Computed values

Sr2YNbO6 [P21/c], electrons
functional: HSE06 with spin–orbit coupling
thermopower S with 1e+18 carriers/cm³ at 900 K: -760 uV/K
thermopower S with 1e+19 carriers/cm³ at 900 K: -562 uV/K
thermopower S with 1e+20 carriers/cm³ at 900 K: -367 uV/K
thermopower S with 1e+21 carriers/cm³ at 900 K: -185 uV/K

zinc silicate-V [No. 74], temp. 600 K
functional: r2SCAN meta-GGA
median free path ℓ of the phonons that carry heat: 14 nm
median speed of heat-carrying phonons: 3.6 km s⁻¹
median lifetime of heat-carrying phonons: 4.0 ps